First-principles data

| formula | space group | system | theory | remark | result |
|---|---|---|---|---|---|
| O⁺ elimination from Ge(O)H2⁺ in vacuum to yield GeH2 | - | - | ωB97M-V//ωB97X-D3(BJ) | not checked against measurements; the ion is at best metastable | dissociation energy D_0 8.46 eV |
| ZrO2 glass | - | reaction Zr-O + H2 → Zr-H + H-O of one molecule with one Zr-O bond, single typical site: bond length 2.02 Å, Zr under attack with 7 O neighbors, departing O with 3 Zr neighbors and angles to the bond of 107° and 145° | r²SCAN on r²SCAN+rVV10 geometries | barely checked against measurements; a learned potential made the glass; other bonds change too; probably about 0.2 eV too low, to judge by coupled cluster on molecules; the search is unsure in glasses with a metal; the attacked bond doesn't fully break | energy of the activated complex relative to the free gas and the bare glass 2.37 eV |
| the reaction Mo((CH3)3CN)2(N(CH3)2)2* → Mo((CH3)3CN)2(CH3NCH2)(N(CH3)2)* + H* on Mo(111) | - | - | RPBE//rev-vdW-DF2 | - | reaction barrier measured from the adsorbed reactant 0.14 eV; ETS relative to the gas-phase reactant -0.20 eV |
| gas-phase reaction GeMe3(NEt2) → GeMe2(NEt2) + Me | - | - | a collision-limit estimate on ωB97M-V//PBE0-D3(BJ) | not checked against measurements | log10(k∞,max/s⁻¹) at 200 °C -17.0; log10(k∞,max/s⁻¹) at 300 °C -10.8; log10(k∞,max/s⁻¹) at 400 °C -6.5 |
| the gas-phase ion-pair formation e⁻ + Ni(PH3) → Ni⁻ + PH3⁺ + e⁻ | - | - | CCSD(T)//ωB97X-D3(BJ) | not checked against measurements; some of this molecule's thresholds have a large triples correction | minimum energy thermochemically required for the reaction at 0 K 9.94 eV |
| the aqueous reaction CH3C(O)OOH + Si(GeH3)2(OSiH3)2 → CH3COOH + Si(GeH3)(OGeH3)(OSiH3)2 | - | undissociated molecules at 1 mol/L in pure water, no explicit solvent | ωB97M-V/SMD//B3LYP-D4 | checked against only a few measurements | Gibbs free energy of reaction at 25 °C -476.6 kJ/mol; electronic energy difference ΔEel (products minus reactants) -484.9 kJ/mol |
| the reaction SiClI3* → SiClI2* + I* on Si-terminated C54-TiSi2(111) | - | - | harmonic transition-state theory on rev-vdW-DF2 | this method missed its lab check on barriers | decadic logarithm of the forward rate coefficient in s⁻¹ at 200 °C 11.6; decadic logarithm of the forward rate coefficient in s⁻¹ at 300 °C 11.9; decadic logarithm of the forward rate coefficient in s⁻¹ at 400 °C 12.0; common logarithm of the rate constant of the back reaction in s⁻¹ per site, at 300 °C and unit coverages 0.8; log10 of the reaction probability per gas-surface collision at 300 °C -0.1 |
| α-quartz silicon dioxide | P3221, no. 154 | Se on the O site, overall spin moment 2 μB when the defect charge is +2, 1 μB when it is +1, metastable arrangement when it is +1 | HISS | the spin is unsure | ΔQ (+2/+1) 3.10 amu^½ Å; maximum atomic displacement between charge states +2 and +1 0.28 Å |
| pseudomorphic Al0.25Ga0.75As/GaAs(001) | - | mean line of the regular Ga atoms inside the Al0.25Ga0.75As in a stack | r²SCAN ΔSCF on HSE06 geometries | one small model of the interface; the alloy is an ordered stand-in; includes this model's interface dipole | solid-minus-gas difference in gallium 2p binding energy, taken from the top of the GaAs valence band for the solid and from the vacuum level for GaCl3 gas -9.39 eV |
| monoclinic hafnium dioxide | - | interstitial F atom adjacent to an interstitial H atom, overall spin moment 1 μB when the defect charge is -1, 0 μB when it is -2, metastable arrangement when it is -2 | DD-r²SCAN + one-dimensional multiphonon theory with HSE06 coupling | one charge is never the lowest (negative U); the pair isn't bound at some charges; such values missed their lab check badly, and real capture can be far faster | σn(T = 300 K) for direct multiphonon capture of an electron at a defect of charge -1 4.6e-17 cm² |
| antipolar orthorhombic (Pbca) Hf0.5Zr0.5O2 doped with 6.25 cat.% Ti | - | fully relaxed, single Hf15Zr15Ti2O64 SQS | r²SCAN | not checked against measurements | total energy relative to the ferroelectric orthorhombic phase (Pca21) -8.9 meV per formula unit |
| CdCu2Zr | Fm-3m, no. 225 | crystal structure from r2SCAN | r²SCAN+SOC | - | ρλ at constant λ 15.9 ×10⁻¹⁶ Ω m² |